Calculated properties

DFT-r2SCAN predicts that Sr2MgWO6 (Fm-3m) (no spin) has a G of 94.5 GPa and a Young's modulus of elasticity of 234 GPa.